1. BiScSTe2, sheet: DFT-r2SCAN (remark: doubtful) CBM depth below vacuum 5.06 eV
2. TiBr2, 2D sheet, on the lattice of ZrBr2: DFT (LDA) CBM depth below vacuum 4.28 eV
3. Mo2Se3Te, 2D sheet: DFT-PBEsol (remark: doubtful) CBM depth below vacuum 3.66 eV
4. ZrSnS4, 2D sheet, on the lattice of ZrSnSe4: DFT-PBE CBM depth below vacuum 6.31 eV
5. Sn3Ge5S3Se5, 2D sheet: optB88-vdW (remark: doubtful) CBM depth below vacuum 4.11 eV
6. InSe, 2D sheet: RPBE CBM depth below vacuum 4.56 eV
7. HfSnSiGeTe8, 2D sheet: DFT-PBE (remark: doubtful) CBM depth below vacuum 4.64 eV
8. NaSbSeTe, 2D sheet, +2.4% uniaxial strain along a shortest lattice vector: RPBE CBM depth below vacuum 4.40 eV
9. As2Sb2SeTe5, 2D sheet: DFT-PBE (remark: doubtful) CBM depth below vacuum 4.32 eV
10. Sb2Te3, 2D sheet, +4% uniaxial strain in its plane, at right angles to a shortest lattice vector: DFT (LDA) CBM depth below vacuum 4.30 eV
11. Cd2AsI, sheet: DFT (LDA) (remark: doubtful) CBM depth below vacuum 3.82 eV
12. SnSSe, 2D sheet, -1.6% biaxial strain in its plane: r2SCAN+rVV10 (remark: doubtful) CBM depth below vacuum 5.24 eV
13. ScSnSbTe4, 2D sheet: DFT-PBEsol (remark: doubtful) CBM depth below vacuum 3.83 eV
14. Bi2As2Se3TeS2, 2D sheet, on the lattice of Bi2Sb2Se3TeS2: DFT-PBE CBM depth below vacuum 5.34 eV
15. In4Ga2Se5S, 2D sheet: PBE+D3 (remark: doubtful) CBM depth below vacuum 3.98 eV
16. GeSc2Se4, sheet: DFT-r2SCAN (remark: doubtful) CBM depth below vacuum 4.96 eV
17. InGaSe2, 2D sheet, +1.6% uniaxial strain along a shortest lattice vector: HSE03 (remark: doubtful) CBM depth below vacuum 4.29 eV
18. TiS2, sheet: DFT-r2SCAN CBM depth below vacuum 5.77 eV
19. ScCl3, 2D sheet: revPBE CBM depth below vacuum 4.08 eV
20. PbBr2, sheet: DFT-PBEsol CBM depth below vacuum 4.25 eV
21. WSe2, 2D sheet, +1% biaxial strain in its plane: DFT-r2SCAN CBM depth below vacuum 3.86 eV
22. MoTe2, sheet: DFT-r2SCAN CBM depth below vacuum 3.86 eV
23. Sn3GeS8, 2D sheet, +3% uniaxial strain along a shortest lattice vector, other dimensions held: DFT-HSE06 CBM depth below vacuum 5.33 eV
24. Bi3SbTe6, 2D sheet, -1.5% biaxial strain in its plane: DFT-r2SCAN CBM depth below vacuum 3.94 eV